Simulation summary

- Ga2 Ge1 Te1 in I$\bar{4}$2d: r2SCAN+rVV10 with HSE06 band edges p-type Fermi-level pinning energy relative to the valence band maximum -0.16 eV, depth of the n-type pinning level below E$_C$ 0.40 eV
- O2 S1 Se1 Sr2 Zn2 in P3m1: r2SCAN with HSE06 band edges p-type Fermi-level pinning energy relative to the valence band maximum 0.36 eV, depth of the n-type pinning level below E$_C$ 0.08 eV